- the transition state for diffusion of H into the Si/Ti-terminated Ti5Si3(0001) surface, 2.1 H atoms/nm², between its most stable site up to 2.15 Å deep and that 2.15 to 4.3 Å deep: rev-vdW-DF2 vertical position of H above the clean surface's outermost atoms -2.55 Å, shortest d(H–Ti) 1.83 Å, q<sub>Bader</sub>(H) -0.72 e
- single hydrogen atom substituted into the rhodium lattice 4.0 Å beneath the (110) face, vacancy formation included, H at the side of the vacancy: rev-vdW-DF2 vertical position of H above the clean surface's outermost atoms -4.93 Å, shift of H from its lattice site 1.18 Å, shortest d(H–Rh) 1.82 Å, q<sub>Bader</sub>(H) -0.07 e, greatest distance moved by a host atom 0.09 Å
- Mo(100) with subsurface interstitial H, 12 H adatoms per cell (15.1 nm⁻²), the most weakly bound one moved to its preferred site between 2.15 and 4.3 Å deep while the rest remain adsorbed: rev-vdW-DF2 vertical position of H above the clean surface's outermost atoms -4.60 Å, shortest d(H–Mo) 1.83 Å, distance d_H–H to the nearest neighbouring H of the overlayer 5.78 Å, q<sub>Bader</sub>(H) -0.48 e